Au2 Fe1 Ni8 (space group C2/m, monoclinic) was studied in MACE-MPA-0 (machine-learned potential), where its shear modulus (Hill average) equals 67.41 GPa, its Young's modulus (Hill average) equals 179.7 GPa, its Poisson's ratio (Hill average) equals 0.333, its longitudinal speed of sound in a polycrystal equals 4.893 km/s, its transverse speed of sound in a polycrystal equals 2.449 km/s and its elastic Debye temperature equals 353.9 K.
Within PET-MAD-S 1.6 (machine-learned potential), Ga1 S1 Se1 (space group Pmna, orthorhombic) is found to have a shear modulus (Hill average) of 14.83 GPa, a Young's modulus (Hill average) of 38.12 GPa, a Poisson's ratio (Hill average) of 0.285, a longitudinal speed of sound in a polycrystal of 3.452 km/s, a transverse speed of sound in a polycrystal of 1.891 km/s and an elastic Debye temperature of 217.2 K.
Within MACE-MPA-0 (machine-learned potential), LaInH6 (space group R-3m) (remark: doubtful: the cell is unstable against strain in DFT) is found to have a shear modulus (Hill average) of 27.81 GPa, a Young's modulus (Hill average) of 71.78 GPa, an elastic constant C11 of 115.5 GPa, an elastic constant C12 of 33.43 GPa, an elastic constant C13 of 31.10 GPa and an elastic constant C33 of 94.60 GPa.
Co4NiVS8 (space group R3m) was studied in MACE-MPA-0 (machine-learned potential), where its shear modulus (Hill average) equals 43.66 GPa, its Young's modulus (Hill average) equals 116.3 GPa, its elastic constant C11 equals 181.3 GPa, its elastic constant C12 equals 87.36 GPa, its elastic constant C13 equals 83.46 GPa and its elastic constant C33 equals 169.6 GPa.
ZrTaCoNi3 (space group Cm) (Cm order with 42% unlike pairs) was studied in SevenNet-0 (machine-learned potential), where its shear modulus (Hill average) equals 47.75 GPa, its Young's modulus (Hill average) equals 132.1 GPa, its highest zone-centre vibration of the computed cell equals 333.2 cm⁻¹, its energy relative to the R3m order equals -4.594 meV/atom, its Poisson's ratio (Hill average) equals 0.383 and its longitudinal speed of sound in a polycrystal equals 4.902 km/s.
Within SevenNet-0 (machine-learned potential), Si1 Ta6 W1 (space group Pm-3, cubic) is found to have a shear modulus (Hill average) of 57.36 GPa, a Young's modulus (Hill average) of 157.9 GPa, an elastic constant C11 of 318.8 GPa, an elastic constant C12 of 160.0 GPa, an elastic constant C44 of 46.05 GPa and a Poisson's ratio (Hill average) of 0.376.
Within PET-OMat-S (machine-learned potential), Ag1 Br3 (space group R-3m, rhombohedral) is found to have a shear modulus (Hill average) of 3.41 GPa, a Young's modulus (Hill average) of 9.74 GPa, an elastic constant C11 of 21.47 GPa, an elastic constant C12 of 13.88 GPa, an elastic constant C13 of 23.81 GPa and an elastic constant C33 of 85.23 GPa.
Cu7 Ir1 (space group P-6m2, hexagonal) was studied in SevenNet-0 (machine-learned potential), where its shear modulus (Hill average) equals 28.03 GPa, its Young's modulus (Hill average) equals 78.31 GPa, its elastic constant C11 equals 186.0 GPa, its elastic constant C12 equals 121.1 GPa, its elastic constant C13 equals 66.64 GPa and its elastic constant C33 equals 257.2 GPa.